a-InGaZnO4 (low density, 5.24 g/cc), O atom (bonded to 1 In and 2 Ga; 2.48 Å from the defect) at interstitial H (charge -1; as H on metal; nearest metals Ga at 1.6 Å, Ga at 1.8 Å, Ga at 2.6 Å, Zn at 2.7 Å and Zn at 3.4 Å); r2SCAN meta-GGA (remark: not checked against measurements; a learned potential made the glass; usually not the lowest form at this charge; without the cell's charged background, about 0.2 eV higher per unit of positive charge; with the core hole its sign may differ); initial-state ΔBE(O 1s) vs. the O mean in the defect-free film 0.36 eV; initial-state contribution to the O 1s binding energy shift, referenced to the same atom with no defect present -0.04 eV